First-principles data

## MgGeO3 in Pbca
PBEsol results
hole mass (harmonic mean over directions): 6.044 m_e

## trigonal Zr2PtS6 in P-3m1, No. 164
LDA results
hole mass (harmonic mean over directions): 1.156 m_e

## CsRhS2 in R3m
rVV10 results
hole mass (harmonic mean over directions): 1.260 m_e

## tetragonal BaAgPO4 in P-42c, No. 112
r²SCAN results
hole mass (harmonic mean over directions): 2.022 m_e
median energy of the optical transitions: 10.82 eV
energy relative to the I-4 order: 57.46 meV/atom